Calculated properties

With EAM (force field), we obtain for tetragonal CuAuNi2 (space group I-4m2) a bulk modulus B0 of 122 GPa. With hybrid DFT (HSE06), we obtain for orthorhombic CuCsS (space group Cmcm) a calculated widest band gap in the vicinity of the Fermi level of 2.782 eV and a calculated occupied-unoccupied gap of 2.782 eV. With BLYP, we obtain for the (010) surface plane of monoclinic Ni2PdGe2 (space group Pm) (5.5 Å thick film) an E_vac − EF of 4.25 eV. With DFT (r2SCAN), we obtain for orthorhombic Ir2HfSc (space group Cmmm) a calculated VBM–CBM gap of 0.00 eV. Calculations on orthorhombic CaBa3S4 (space group Cmmm) with DFT (PBEsol) (remark: doubtful) yield a conduction-band effective mass of 0.43 m0. Calculations on tetragonal Zr2Sb (space group I4/mmm) with DFT (r2SCAN) yield an electronic density of states near the Fermi level (within about 0.2 eV) of 0.651 states/eV per atom. With r2SCAN+D4+SOC, we obtain for monoclinic Ga2Cu4Au5 (space group C2/m) an electronic density of states near the Fermi level (within about 0.4 eV) of 0.277 states/eV per atom. With hybrid DFT (HSE06), we obtain for the (101) surface plane of scheelite WSrO4 (9.8 Å thick film) a calculated direct gap Eg,dir of 6.072 eV. Calculations on the (100) surface of GaAl2PAs2 (space group Immm) (7.2 Å film) with vdW-DF-cx yield an electronic density of states near the Fermi level (within about 0.2 eV) of 0.280 states/eV per atom. Calculations on a substitutional nitrogen impurity at the oxygen site (next to 2 Ge) in orthorhombic AlYGeO5 (space group Pbam) (1/20 substitution) with r2SCAN+D3(BJ) yield a substitution energy E_sub of 5.32 eV. With DFT (r2SCAN), we obtain for the (100) surface of Ge9C (space group Imm2) (7.7 Å film) an ionisation energy of 4.69 eV. With optPBE-vdW, we obtain for a (001) film of MoPt6Ni5 (about 11 Å thick ({110} on the underlying tetragonal axes), with Pd for the outermost Ni) a magnetic moment of 0.13 μB/atom.